InTa3N4 in Pm-3m was studied in r2SCAN, where its density equals 13.23 g/cm³, its energy above competing phases equals 690 meV/atom, its cohesive energy equals 6.13 eV/atom and its states at Fermi level equals 0.52 per eV per atom.

Within r2SCAN+U, KDyCu6O8 in Pm-3, no. 200 is found to have a density of 6.66 g/cm³ and an energy above competing phases of 61 meV/atom.

ScMn2Pd9 in P4/mmm, no. 123 was studied in r2SCAN, where its density equals 10.16 g/cm³, its energy above competing phases equals 5 meV/atom, its cohesive energy equals 4.47 eV/atom and its states at Fermi level equals 0.71 per eV per atom.

Be5Te3Se2 in I-4m2, no. 119 was studied in r2SCAN+rVV10, where its density equals 4.79 g/cm³, its energy above competing phases equals 34 meV/atom and its cohesive energy equals 3.85 eV/atom.

Within r2SCAN, MgHgTe2 in I-42d is found to have a density of 5.75 g/cm³, an energy above competing phases of 14 meV/atom and a cohesive energy of 2.29 eV/atom.

MgGaF5 in C2/c, no. 15 was studied in r2SCAN, where its density equals 3.81 g/cm³, its energy above competing phases equals 40 meV/atom and its cohesive energy equals 4.54 eV/atom.

Ti3AlH3 in Pm-3n, no. 223 was studied in r2SCAN, where its density equals 3.88 g/cm³, its energy above competing phases equals 37 meV/atom, its cohesive energy equals 3.98 eV/atom and its states at Fermi level equals 0.54 per eV per atom.

Within r2SCAN, Fe2Co3Ga in P-62m, no. 189 is found to have a density of 8.58 g/cm³, an energy above competing phases of 235 meV/atom, a cohesive energy of 4.41 eV/atom and a states at Fermi level of 0.61 per eV per atom.

Within r2SCAN, CaNi6Si4 in P-6m2, no. 187 is found to have a density of 6.11 g/cm³, an energy above competing phases of 3 meV/atom, a cohesive energy of 5.01 eV/atom and a states at Fermi level of 0.45 per eV per atom.

Within r2SCAN, hexagonal La2O2S in P-3m1 is found to have a density of 5.72 g/cm³, an energy above competing phases of -120 meV/atom and a cohesive energy of 6.76 eV/atom. In the lab, it shows a density of 5.77 g/cm³.

Within r2SCAN, Y3Au7Si4 in C2/m, no. 12 is found to have a density of 11.18 g/cm³, an energy above competing phases of 27 meV/atom, a cohesive energy of 4.56 eV/atom and a states at Fermi level of 0.28 per eV per atom.

YInSe3 in Pnma was studied in r2SCAN+rVV10, where its density equals 6.14 g/cm³, its energy above competing phases equals 72 meV/atom and its cohesive energy equals 4.38 eV/atom.

Within r2SCAN+U, Na5Cr3F14 in P21/c is found to have a density of 3.30 g/cm³ and an energy above competing phases of 6 meV/atom.

Pd4Au3 in R-3m, no. 166 was studied in r2SCAN, where its density equals 14.99 g/cm³, its energy above competing phases equals 82 meV/atom, its cohesive energy equals 3.82 eV/atom and its states at Fermi level equals 0.90 per eV per atom.

Ca3Bi2O in Pbam was studied in r2SCAN, where its density equals 5.71 g/cm³, its energy above competing phases equals 119 meV/atom, its cohesive energy equals 3.86 eV/atom and its states at Fermi level equals 0.26 per eV per atom.

Within r2SCAN+rVV10, AgMgInTe3 in Cm, no. 8 is found to have a density of 5.21 g/cm³, an energy above competing phases of 18 meV/atom and a cohesive energy of 3.07 eV/atom.